Crystal	Symmetry	System	Method	Remark	Result
rhombohedral BaBiO3	R-3	(10-10) surface, 7.1 Å film	PET-MAD-S 1.6 (machine-learned potential)	-	E_surf 0.80 J/m2
Hf3 Ni1 Pd1 Si3	#38	neutral Si_{Pd} defect, 48-atom supercell, referenced to the pure elements	r2SCAN meta-GGA	-	formation enthalpy 1.38 eV
Ir1 O4 Rb3	#139	Pt_{Ir} defect, site fraction 1/4	HSEsol	doubtful: the cells may be in different spin or electronic states, so their differences needn't come from the stated change	net spin magnetisation per cell 3 Bohr magnetons
Ba1 Ca1 F2	#166	(10-10)-oriented surface, film 11.3 angstroms in thickness	HSE06 hybrid DFT	-	calculated band-gap energy 0.00 eV
Cu2PSe4	I-42m	-	BEEF-vdW	-	near-Fermi-level density of states (DOS, window half-width ≈ 0.4 eV) 0.659 states/eV per atom
HfTiN	C2/m	(001) surface, 9.7 Å film	DFT (PBEsol)	-	workfunction 3.82 eV
Ba3 Hf2 O9 V1	#164	neutral vanadium self-interstitial, 30-atom simulation cell	SOGGA	doubtful	near-Fermi-level density of states (DOS, window half-width ≈ 0.4 eV) 0.239 states/eV per atom
PbCd2STe2	P3m1	(11-20) surface, 9.3 Å film	HSE06 hybrid DFT	-	ionization energy 5.41 eV
InTeS	Cmcm	P substituting for Te, 1 in 12	HSE06 hybrid DFT	-	energy of substitution 0.37 eV
Bi1 Ga1 In1 Sn5	#123	-	MACE-MPA-0 (machine-learned potential)	doubtful: it relaxed to a cell whose proportions differ from the given one's by over 8%	V/N 27.1 A^3/atom
Li1 O1 Rb1	#62	(010)-oriented surface, film 8.7 angstroms in thickness	MACE-MPA-0 (machine-learned potential)	-	E_surf 0.53 J/m2
Cu1 Ni1 P1	#216	Zn_{Ni} defect, site fraction 1/8	r2SCAN meta-GGA	-	lattice parameter a 5.352 Å; average distance from the impurity site to the 4 nearest atoms 2.392 Å; per-atom volume change ΔV/V_0 1.899 %